We ran transition-state theory on r2SCAN+rVV10 on the reaction O-[C3H9Si]* + Hf(NMe2)4 → O-Hf(NMe2)3* + [C3H9Si]NMe2 (Hf(NMe2)4 = tetrakis(dimethylamido)hafnium) at a full inhibitor layer of (dimethylamino)trimethylsilane (bound by SiMe3(NMe2) + H* → SiC3H9* + C2H7N; 2.7 per nm²) on model native oxide of W: a-WO3, 4.1 OH nm⁻² (1.46 nm² cell, gas at 10 Pa) (remark: not checked against measurements; a lower path may exist; a surface atom is drawn up, over an unknown barrier; an unconfirmed saddle; one patch of a glass that a learned potential made; with estimated vibrations) and found that its Arrhenius parameter Ea for the rate constant from the adsorbed state at 250 °C is 2.53 eV, its log10 of the prefactor of the reaction from the adsorbed state in s⁻¹ at 250 °C is 9.6, its log k (base 10, k in s⁻¹) for the surface reaction from the adsorbed state at 250 °C is -14.8, its log10 of the reverse rate constant in s⁻¹ at 250 °C is 2.3 and its log10 γ (γ = reaction probability per collision) at 250 °C is -28.5.